Simulation summary

At the HSE06 level, O on As's site next to a vacancy of Ga in zinc-blende GaAs (F-43m) (charge 0, spin 1, about Cs symmetry) shows a net spin on all the As atoms of 1.69 electrons, a net spin on all the Ga atoms of 0.30 electrons and a net spin on all the O atoms of 0.00 electrons.
At the HSE06 level, a substitutional oxygen impurity at the carbon site complexed with a substitutional arsenic impurity at the silicon site in 4H-silicon carbide (No. 186) (4H crystal, complex on hexagonal (h) carbon and cubic (k) silicon sites, Q = +2, electron spin 1/2, roughly Cs geometry) shows a net spin on all the As atoms of 0.47 electrons, a net spin on all the C atoms of 0.30 electrons, a net spin on all the O atoms of 0.11 electrons and a net spin on all the Si atoms of 0.12 electrons.
According to DD-PBE0 on HSE06 geometries, a substitutional fluorine impurity at the oxygen site complexed with a substitutional arsenic impurity at the silicon site in α-quartz silica (charge state +1, total spin 1/2, approximate point group C1) (remark: this charge is never the stable one) has a net spin on all the As atoms of 0.43 electrons, a net spin on all the F atoms of 0.00 electrons, a net spin on all the O atoms of 0.57 electrons and a net spin on all the Si atoms of 0.00 electrons.
According to PBEsol on HSE06 geometries, an arsenic substitutional in diamond (carbon) (S = 1/2 center, net charge 0, symmetry ~C3v) (remark: the cell is far too small for this state) has a net spin on all the As atoms of 0.06 electrons and a net spin on all the C atoms of 0.94 electrons.
At the HSE06 level, a substitutional arsenic impurity at the nitrogen site in beta-silicon nitride (charge state +1, total spin 1/2, N site with CN = 3 (avg. N–Si 1.73 Å), point group ≈ C3h) (remark: this charge is never the stable one) shows a net spin on all the As atoms of 0.61 electrons, a net spin on all the N atoms of 0.34 electrons and a net spin on all the Si atoms of 0.05 electrons.